Calculated properties

β′-AgCd, r2SCAN-relaxed structure by LAK + Boltzmann transport with a constant mean free path (remark: the same calculation in r2SCAN missed its lab check; the lattice has imaginary phonons at 295 K in one or more functionals; the mean Hall coefficient's sign depends on the scattering that is assumed) -> initial slope dρ_H/dB of the ordinary Hall resistivity at 295 K (negative if electron-like) 0.541 ×10⁻¹⁰ m³/C
aqueous Ge-Sn oxidation by CH3CO3H (GeSn cluster model: GeF3-SnH3), 1 M etchant, +3 explicit H2O, multi-step oxidation by r2SCAN-D4/SMD//B3LYP-D4 (remark: this method missed its lab check; the change with temperature is unreliable) -> log10 of the per-bond transition state theory rate in s⁻¹ at 80 °C in 1 M etchant 1.3
gas-phase EI fragmentation Co(C2H4) + e⁻ → [C2H4]⁺ + Co + 2e⁻ by B2GP-PLYP-D3(BJ)//ωB97X-D3(BJ) (remark: not checked against measurements; a ground state's spin is unsure) -> thermochemical threshold Eth(0 K) 10.40 eV
additional N atom in a-Ru50Ta50, in one cell, at the highest saddle of the easiest endless path, with nearby atoms Ta 2.01, Ru 2.02, Ta 2.03, Ta 2.31 Å away by DFT-r2SCAN (remark: a learned potential made the glass) -> imaginary vibrational frequency of N in the fixed host (lowest of three modes) 101 cm⁻¹, middle of the three N normal-mode frequencies in a rigid host 467 cm^-1, N vib. freq. (highest of 3, fixed host) 665 cm^-1
amorphous Ga-Zn oxide (Ga:Zn = 5:1), Ga atom (neighbours O at 1.88, 1.92, 2.00, 2.01 and 2.03 Å; nearest metal Ga at 2.85 Å; 4.36 Å from the defect) at an O vacancy holding two H (charge +1; as H2; the missing O was bonded to 3 Ga; nearest metals Ga at 1.7 Å, Ga at 2.6 Å, Ga at 2.8 Å, Ga at 2.9 Å and Ga at 3.4 Å) by HSE06 on r2SCAN geometries (remark: not checked against measurements; a learned potential made the glass; this method's Ga and In couplings were 30 to 70% too small in two measured radicals; the isotropic part lacks core polarization; this form is never the stable one in HSE06) -> ⁶⁹Ga isotropic hyperfine coupling constant 67.5 MHz, ⁶⁹Ga hyperfine tensor principal component with the smallest absolute value 65.1 MHz, ⁶⁹Ga HFC tensor principal value of intermediate magnitude 65.2 MHz, gallium-69 principal hyperfine parameter A of largest magnitude 72.3 MHz
Al2O3/GaN(0001), N atom (bonded to 4 Ga at 1.94 to 1.96 Å; 6.2 Å into the GaN from the interface at the N face (000-1) of GaN) in a stack by r2SCAN ΔSCF on HSE06 geometries (remark: atoms' shifts narrowly missed their lab check; one small model of the interface; the glass has partly ordered) -> N 1s binding energy shift relative to the average inside the GaN layer 0.00 eV
O adatom on a bare Ti(0001) slab, coverage of 0.84 × 10¹⁴ cm⁻² by vdW-DF2 -> closest bonding distance of adsorbate O to surface Ti 1.96 Å
a-Al2O3 slab with 7.2 surface OH per nm², reaction O-H* + MoCl5 → O-MoCl4* + HCl at a full inhibitor layer of iodoethane (bound by EtI + H* → C2H5* + HI; 4.5 per nm²), less one molecule per cell,, 1.11 nm² supercell, gas pressure 10 Pa by transition-state theory on r2SCAN+rVV10 (remark: not checked against measurements; one patch of a glass that a learned potential made; the slab has a lower form; with estimated vibrations) -> log10 of the site-normalized net reaction rate in s⁻¹ at 250 °C, with competing channels neglected -0.2, log10 of the site-normalized net reaction rate in s⁻¹ at 400 °C, with competing channels neglected -0.5, log10 of the site-normalized net reaction rate in s⁻¹ at 550 °C, with competing channels neglected -0.5
otherwise bare Si0.5Ge0.5(001)-2×1 surface, biaxially strained by −2.0% to match the in-plane lattice of Si, reaction SiCl3* → SiCl2* + Cl* (decomposition of an adsorbed fragment; the group's Cl moves to a surface Si atom that is two bonds from its site, and its Si atom bonds to a surface Ge atom that is two bonds from its site) at the two atoms of one dimer (Si-SiCl3 and Si-Cl), surface supercell of 2.36 nm² by HSE06-D3(BJ)//r2SCAN+rVV10 (remark: not checked against measurements; a state with two lone dangling bonds may have a lower, spin-polarized form; one random arrangement of the alloy; the reference surface relaxed to a lower form) -> energy change of the reaction -0.05 eV
amorphous Si3N4 with 4.3 NH2 and 4.3 NH per nm², tris(tert-butoxy)(hydroxy)silane adsorbed, 1.16 nm² cell, gas at 10 Pa by transition-state theory on rev-vdW-DF2//r2SCAN+rVV10 (remark: not checked against measurements; crowded by its periodic images; one patch of a glass that a learned potential made; the slab has a lower form) -> lg θeq for molecular adsorption at 250 °C, with no reactions considered -3.7
dissociative (e,2e) reaction of gas-phase CoHF leading to neutral CoF and the H⁺ ion by r2SCAN-D4//ωB97X-D3(BJ) (remark: not checked against measurements; a ground state's spin is unsure) -> thermochemical threshold Eth(0 K) 16.46 eV
bare W(110), Cl atom (in Cl3Mo; bonded to Mo, and to W of the surface) of the adsorbed product of the step MoCl4* → MoCl3* + Cl* (earlier: MoCl5 dissociates at its bond to Cl), coverage 0.88 per nm² by PBEsol ΔSCF on r2SCAN+rVV10 geometries (remark: not checked against measurements; the product may have lower forms) -> Cl 2p3/2 XPS chemical shift referenced to Cl bonded to H in the free HCl molecule after addition of the adsorbate-free surface's work function -3.52 eV